| Crystal | Space group | System | Theory | Remark | Result |
|---|---|---|---|---|---|
| 3C-SiC | F-43m | Na on Si's site, neutral, 3 unpaired electrons, 1e20 defects/cm³ | PBEsol (partly with r2SCAN force constants) + T-matrix and Boltzmann transport | the same calculation in r2SCAN missed its lab check; leaves out scattering by the defect's spin or reorientation; may not be converged in the phonon mesh; the change in the bonds probably reaches beyond the atoms calculated; from a small supercell, whose images affect the defect strongly | 300 K lattice thermal conductivity with phonon MFPs boundary-limited to 20 nm 27.6 W/(m·K); 300 K lattice thermal conductivity with phonon MFPs boundary-limited to 100 nm 57.6 W/(m·K); 300 K lattice thermal conductivity with phonon MFPs boundary-limited to 1000 nm 97.2 W/(m·K) |
| alpha-Al2O3 | R-3c | Li on Al's site, charge -2, no free-carrier scattering, 1e20 defects/cm³ | HSE06 (partly with r2SCAN force constants) + T-matrix and Boltzmann transport | the same calculation in r2SCAN missed its lab check on dopants that give free carriers; the defect's scattering is probably a little low | lattice thermal conductivity perpendicular to the c axis at room temperature 32.9 W/(m·K); lattice thermal conductivity along the c axis at room temperature 34.6 W/(m·K) |